Computed values

Formula, Symmetry, Method, "Near-Fermi-level density of states (DOS, window half-width ≈ 0.4 eV) [states/eV per atom]", Degree of spin polarisation around E_F [%], Largest local magnetic moment (spin contribution) [μ_B]
Fe2CoNi5, P2/m, mBEEF, 0.622, -55.50, 3.059